Simulation summary

crystal; symmetry; case; theory; result
orthorhombic Rh2ScSi; Cmcm; neutral Rh vacancy; r2SCAN; change of the net moment by a vacancy 0.00 μB
hexagonal AlNV2; P63/mmc; -; r2SCAN; net moment 0.00 μB/atom